Crystal & Space group & Functional & Result \\
\hline
intermetallic FeNi$_{2}$Rh & No. 119 & DFT-r2SCAN & unscreened Drude plasma frequency ħω_p 5.35 eV; quasi-static Q$_{LSPR}$ (−ε$_{1}$/ε$_{2}$) at 633 nm 0.17; total solar absorptance of an opaque surface 34 %; visible light transmittance of a 10 nm film 13 %; spectral width of the indefinite-permittivity range 0.00 eV; mean imaginary part of the interband dielectric function from 800 to 2500 nm 38 \\
ruthenium germanide Ru$_{3}$Ge$_{7}$ & No. 229 & DFT-r2SCAN & unscreened Drude plasma frequency ħω_p 3.08 eV; lowest volume plasmon energy E$_{p}$ 19.65 eV; total solar absorptance of an opaque surface 48 %; visible light transmittance of a 10 nm film 35 %; mean imaginary part of the interband dielectric function from 800 to 2500 nm 38 \\
intermetallic Sc$_{2}$Co$_{3}$Cu & No. 166 & DFT-r2SCAN & unscreened Drude plasma frequency ħω_p 3.82 eV; smallest eigenvalue of the unscreened plasma frequency tensor 3.75 eV; lowest volume plasmon energy E$_{p}$ 13.91 eV; quasi-static Q$_{LSPR}$ (−ε$_{1}$/ε$_{2}$) at 633 nm 0.18; total solar absorptance of an opaque surface 39 %; visible light transmittance of a 10 nm film 23 % \\
intermetallic CaY$_{4}$Pd$_{5}$ & No. 123 & DFT-r2SCAN & unscreened Drude plasma frequency ħω_p 5.57 eV; smallest eigenvalue of the unscreened plasma frequency tensor 5.31 eV; lowest volume plasmon energy E$_{p}$ 10.98 eV; quasi-static Q$_{LSPR}$ (−ε$_{1}$/ε$_{2}$) at 633 nm 0.88; total solar absorptance of an opaque surface 38 %; visible light transmittance of a 10 nm film 49 % \\
intermetallic Pd$_{4}$PtSn$_{10}$ & No. 166 & DFT-r2SCAN & unscreened Drude plasma frequency ħω_p 5.95 eV; smallest eigenvalue of the unscreened plasma frequency tensor 5.59 eV; lowest volume plasmon energy E$_{p}$ 13.35 eV; quasi-static Q$_{LSPR}$ (−ε$_{1}$/ε$_{2}$) at 633 nm 0.14; total solar absorptance of an opaque surface 34 %; visible light transmittance of a 10 nm film 16 % \\
ordered Rh$_{2}$ZnSn$_{0.5}$Si$_{0.5}$ & No. 123 & DFT-r2SCAN & unscreened Drude plasma frequency ħω_p 5.29 eV; smallest eigenvalue of the unscreened plasma frequency tensor 4.91 eV; lowest volume plasmon energy E$_{p}$ 18.90 eV; total solar absorptance of an opaque surface 44 %; visible light transmittance of a 10 nm film 30 %; spectral width of the indefinite-permittivity range 0.00 eV \\
intermetallic NbAgAu & No. 129 & DFT-r2SCAN & unscreened Drude plasma frequency ħω_p 5.33 eV; smallest eigenvalue of the unscreened plasma frequency tensor 3.81 eV; lowest volume plasmon energy E$_{p}$ 10.61 eV; quasi-static Q$_{LSPR}$ (−ε$_{1}$/ε$_{2}$) at 633 nm 0.31; total solar absorptance of an opaque surface 31 %; visible light transmittance of a 10 nm film 22 % \\
silver gold germanide Ag$_{2}$Au$_{3}$Ge & No. 65 & DFT-r2SCAN & unscreened Drude plasma frequency ħω_p 7.05 eV; smallest eigenvalue of the unscreened plasma frequency tensor 6.53 eV; quasi-static Q$_{LSPR}$ (−ε$_{1}$/ε$_{2}$) at 633 nm 1.2; total solar absorptance of an opaque surface 25 %; visible light transmittance of a 10 nm film 28 %; spectral width of the indefinite-permittivity range 0.00 eV \\
intermetallic NiRh$_{4}$Ga$_{3}$ & No. 166 & DFT-r2SCAN & unscreened Drude plasma frequency ħω_p 3.91 eV; smallest eigenvalue of the unscreened plasma frequency tensor 3.53 eV; lowest volume plasmon energy E$_{p}$ 19.71 eV; total solar absorptance of an opaque surface 44 %; visible light transmittance of a 10 nm film 20 %; spectral width of the indefinite-permittivity range 0.00 eV \\
intermetallic ZrNbAl$_{4}$ & No. 216 & DFT-r2SCAN & unscreened Drude plasma frequency ħω_p 3.96 eV; lowest volume plasmon energy E$_{p}$ 17.10 eV; total solar absorptance of an opaque surface 45 %; visible light transmittance of a 10 nm film 20 %; mean imaginary part of the interband dielectric function from 800 to 2500 nm 34 \\
Mg3RhIr2In3 & P-62m & DFT-r2SCAN & unscreened Drude plasma frequency ħω_p 5.47 eV; smallest eigenvalue of the unscreened plasma frequency tensor 3.81 eV; lowest volume plasmon energy E$_{p}$ 14.50 eV; quasi-static Q$_{LSPR}$ (−ε$_{1}$/ε$_{2}$) at 633 nm 0.11; total solar absorptance of an opaque surface 38 %; visible light transmittance of a 10 nm film 29 % \\
intermetallic SrFe$_{2}$Rh$_{3}$ & No. 191 & DFT-r2SCAN & unscreened Drude plasma frequency ħω_p 3.65 eV; smallest eigenvalue of the unscreened plasma frequency tensor 3.11 eV; lowest volume plasmon energy E$_{p}$ 9.03 eV; quasi-static Q$_{LSPR}$ (−ε$_{1}$/ε$_{2}$) at 633 nm 0.15; total solar absorptance of an opaque surface 37 %; visible light transmittance of a 10 nm film 16 % \\
intermetallic SrLaPt$_{10}$ & No. 47 & DFT-r2SCAN & unscreened Drude plasma frequency ħω_p 4.93 eV; smallest eigenvalue of the unscreened plasma frequency tensor 4.33 eV; quasi-static Q$_{LSPR}$ (−ε$_{1}$/ε$_{2}$) at 633 nm 0.32; total solar absorptance of an opaque surface 34 %; visible light transmittance of a 10 nm film 20 %; spectral width of the indefinite-permittivity range 0.00 eV \\
MgZrCoNi & F-43m & DFT-r2SCAN & unscreened Drude plasma frequency ħω_p 3.96 eV; lowest volume plasmon energy E$_{p}$ 14.45 eV; quasi-static Q$_{LSPR}$ (−ε$_{1}$/ε$_{2}$) at 633 nm 0.00; total solar absorptance of an opaque surface 45 %; visible light transmittance of a 10 nm film 25 %; mean imaginary part of the interband dielectric function from 800 to 2500 nm 24 \\
intermetallic La$_{2}$Pt$_{5}$Al$_{3}$ & No. 72 & DFT-r2SCAN & unscreened Drude plasma frequency ħω_p 2.68 eV; smallest eigenvalue of the unscreened plasma frequency tensor 2.50 eV; lowest volume plasmon energy E$_{p}$ 11.68 eV; quasi-static Q$_{LSPR}$ (−ε$_{1}$/ε$_{2}$) at 633 nm 0.30; total solar absorptance of an opaque surface 40 %; visible light transmittance of a 10 nm film 33 % \\
intermetallic Li$_{4}$Au$_{5}$ & No. 139 & DFT-r2SCAN & unscreened Drude plasma frequency ħω_p 4.87 eV; smallest eigenvalue of the unscreened plasma frequency tensor 4.66 eV; quasi-static Q$_{LSPR}$ (−ε$_{1}$/ε$_{2}$) at 633 nm 0.96; total solar absorptance of an opaque surface 31 %; visible light transmittance of a 10 nm film 34 %; spectral width of the indefinite-permittivity range 0.00 eV \\